Simulation summary

Task: estimate the r²SCAN result for SZn (No. 156).
Answer: energy of formation -0.98 eV/atom
As measured, SZn (phase not stated) has a formation enthalpy of -205.98 kJ/mol (298.15 K).

Q: What does r²SCAN give for CaP2Pt8 (No. 12)?
A: The energy of formation is -0.63 eV/atom.

Task: estimate the r²SCAN result for BaCrS3 (No. 194).
Answer: energy of formation -1.44 eV/atom

Q: What does r²SCAN give for Au3LaPd9 (No. 12)?
A: The energy of formation is -0.28 eV/atom.